Computed values

Crystal, Symmetry, Theory, Remark, Excess enthalpy over a mechanical mixture of P42/mnm CaAg₄P₂ and P42/mnm CaAu₄P₂ [meV atom⁻¹]
CaAgAu3P2, Amm2, PET-MAD-S 1.6 (machine-learned potential), doubtful: the cell and its end members may not have kept one structure, -10.72
Ca₂Ag₇AuP₄, Pm, PBEsol, doubtful: the cell and its end members may not have kept one structure, -4.221